formula, case, method, remark, result
glassy GeSe₂, "reaction Se-Se + H2 → Se-H + H-Se of one molecule with one Se-Se bond, at one 2.34 Å bond picked as typical, with the attacked Se bonded to 1 Se and 1 Ge, and the leaving Se to 1 Se and 1 Ge at an angle of 102° to the bond, with the molecule beside it, before it reacts", r2SCAN+rVV10, a learned potential made the glass, attacked selenium to leaving selenium distance 2.35 angstrom; distance between the attacked Se and the attacking H of the molecule 2.77 angstrom; internuclear distance r between the attacking and transferred H atoms of the molecule 0.75 angstrom; d(Se_leaving–H_transferred) 3.45 angstrom
intermediate along the H₃O⁺-driven acid-hydrolysis pathway for cleaving the Si-Ge linkage of SiH(GeH₃)(OH)-GeH₃ (cluster model for SiGe) in aqueous medium, "3 further explicit waters, etchant at 1 mol/L, direct path with no adduct; at this point: with the bond broken and a new group on the center", B3LYP-D4/C-PCM, -, distance between the central Si and the leaving Ge 4.170 angstrom
SiH₃CH₃* → CH₃* + SiH₃* step on a mixed Co/Si-terminated CoSi(100) slab carrying 3.4 co-adsorbed CO per nm², 1.17 nm² cell, r2SCAN+rVV10//rev-vdW-DF2, the same calculation in rev-vdW-DF2 missed its lab check on clean surfaces' barriers; the slab's lower magnetic state isn't used, "E_TS − E_IS, with the adsorbed reactant as initial state 1.21 eV; E_a,rev (from separately adsorbed products) 1.44 eV; TS energy vs. gas-phase reactant -0.48 eV"
substitutional chlorine impurity (Cl_O) in amorphous In-Ga-Zn-O of composition In:Ga:Zn = 1:4:1, mean over sites, r²SCAN, a learned potential made the glass; not checked against measurements; the sites that gave a value needn't be typical, "O-vacancy filling reaction energy vs. ½Cl₂ (q_empty = 0, q_filled = +1, E_F at CBM, favorable below zero) -2.04 eV; O-vacancy filling reaction energy vs. ½Cl₂ (q_empty = +2, q_filled = +1, E_F at CBM, favorable below zero) -2.12 eV"
beta-Ga₂O₃, "nearest-neighbor Liᵢ–Be_Ga pair, in its lowest form at each charge", HSEsol, not checked against measurements, "Ω_rel at q = 0 1.1 Å³; biaxial strain coefficient of the formation energy, (001) plane, tensile strain positive, charge state q = 0 0 meV/%; dE_f/dε (uniaxial stress ∥ [100], tensile ε > 0, q = 0) -90 meV/%"
OH⁻-induced rupture of the Si–F bond of Si(OH)₃-F in aqueous media, "4 further explicit waters, etchant at 1 mol/L, an alternative to the lowest path found, associative path", ωB97M-V/C-PCM//B3LYP-D4, this method missed its lab check, Gibbs free energy of activation ΔG‡ at 25 °C for the greatest climb from the reactants or any previously reached minimum 50.2 kJ mol⁻¹
bare Rh(111), "ordered monolayer of the alcohol C12H26O (R-OH → RO* + ½ H2, R = dodecyl), 5.36 molecules per nm², 1 per cell", r2SCAN+rVV10 on rev-vdW-DF2 geometries, this kind of calculation missed its lab check; such changes were mostly too negative, Φ_coated − Φ_uncoated -1.58 eV
hydroxyl-covered MgO(111) bearing 13.1 bridge-bonded OH per nm², "C atom (bonded to 3 H and Ga; one of 3 alike) of intact adsorbed GaMe3, coverage 1.09 per nm²", r2SCAN ΔSCF on r2SCAN+rVV10 geometries, not checked against measurements, "ΔE_B(C 1s) relative to gas-phase TMGa (C bound to 3 H and Ga) -2.73 eV; C 1s initial-state shift with respect to C bound to 3 H and Ga in the gas-phase GaMe3 molecule -1.83 eV; C 1s CLS final-state contribution (ref. C bonded to 3 H and Ga, gaseous TMGa) -0.90 eV"